Computed values

When CCO* dissociation to C2* + O* on O/Mo(110) with an initial coverage of 10.7 O atoms/nm² (1.12 nm² cell) is calculated with rev-vdW-DF2 (remark: the layer has a lower arrangement that the search missed; the barrier may be too high, as the path starts above the reactants' lowest state; the layer rearranges into a higher form than its reference, and a lower one may exist), the C-O distance in the transition state (breaking bond) is 1.60 Å, the magnitude of the transition state's imaginary frequency (rigid slab) is 470 cm-1, the net Bader charge on the adsorbate in the transition state is -1.70 e and the zero-point correction to the forward barrier is -0.07 eV.